First-principles data

Crystal, Case, Method, Remark, Thermodynamic transition level ε(+1/0) relative to the valence band maximum of amorphous HfO₂ [eV], Thermodynamic transition level ε(0/-1) relative to the valence band maximum of amorphous HfO₂ [eV]
an O vacancy with added F near the interface of amorphous HfO2 on amorphous SiO2, 5.5 Å into the amorphous SiO2 from interface 1, TASK, one site in one model; a metastable level in HSE06; the same calculation in HSE06 missed its lab check, 4.20, 3.16